* Mo-site P substitution at the coincidence interface joining tetragonal MoSi2(110) to O-terminated α-quartz-type SiO2(0001), interfacial solute density of one atom per 1.59 nm², 9:7 surface cells in coincidence at 19°, SiO2 side strained by 4.4% and 4%: DFT-PBEsol (remark: not checked against measurements; an idealized interface, with no sites tried inside the SiO2; the partner has distorted) lowest segregation energy, referenced to a substitutional site in bulk MoSi2 (negative values favour segregation) -6.32 eV